Computed values

crystal & symmetry & system & method & result \\
\hline
Mg2ZnPAs & #156 & - & LDA & polycrystalline shear modulus in the Voigt-Reuss-Hill approximation 37.25 GPa; VRH-averaged elastic modulus E 94.86 GPa; elastic modulus C11 128.5 GPa; elastic modulus C12 54.03 GPa; elastic modulus C13 36.97 GPa \\
SnGeHf2O8 & Cmm2 & at 2 GPa & PBE0 & theoretical VBM–CBM gap 4.83 eV \\
Ga2GeSiO7 & Cm & - & PBEsol0 & theoretical VBM–CBM gap 4.97 eV \\
germanium(IV) selenide (GeSe2) & #205 & - & rev-vdW-DF2 & total energy with respect to the Fdd2 structure 98.88 meV atom⁻¹ \\